rev-vdW-DF2 run on SiH2F2/Mo(110) (remark: some starts fell apart, so it may be short-lived) finished: shortest bond from adsorbate F to surface Mo = 2.48 Å, shortest bond from adsorbate Si to surface Mo = 2.52 Å, shortest bond from adsorbate H to surface Mo = 1.82 Å, longest F-Si bond length within the adsorbate = 1.68 Å, longest Si-H bond length within the adsorbate = 1.74 Å